formula & space group & functional & largest spin moment on one atom [μB] \\
\hline
Sc2VAlO6 (scandium vanadium aluminum oxide) & R3 & PBEsol+U & 1.478 \\